First-principles data

DFT (LDA) run on MnPtCu2 [P4/mmm] finished: magnetocrystalline anisotropy per volume (positive for an easy axis) = -4.255 MJ/m³, orbital moment of the most magnetic element = 0.020 μB, Poisson's ratio (Hill average) = 0.323, longitudinal speed of sound in a polycrystal = 4.937 km/s, transverse speed of sound in a polycrystal = 2.526 km/s, elastic Debye temperature = 363.4 K
DFT-PBEsol run on MnPdGa₂ [P4/mmm, No. 123] (remark: not the ground state) finished: magnetocrystalline anisotropy per volume (positive for an easy axis) = 1.533 MJ/m³, orbital moment of the most magnetic element = 0.019 μB, Poisson's ratio (Hill average) = 0.329, longitudinal speed of sound in a polycrystal = 5.055 km/s, transverse speed of sound in a polycrystal = 2.553 km/s, elastic Debye temperature = 358.2 K